| Crystal | System | Functional | Remark | Electron energy at the peak of the ionization cross section [eV] |
|---|---|---|---|---|
| gaseous SiPhCl3 | name: trichloro(phenyl)silane | binary-encounter-Bethe (BEB) theory on G0W0 levels//ωB97X-D3(BJ) | not checked against measurements | 70 |
| gaseous GeHEt3 | name: triethylgermane | binary-encounter-Bethe (BEB) theory on G0W0 levels//ωB97X-D3(BJ) | not checked against measurements | 69 |